Simulation summary

Ru3Pt2NiAl2 [P4/mmm], +1.8% shear strain between [001] and [110] | WC | N(E) within ~0.2 eV of E_F 0.953 states/eV per atom
Al₂Ga₂BP₅ [R3m], ordered R3m structure with 29% unlike-atom pairs | DFT-PBEsol | formation enthalpy -0.31 eV/atom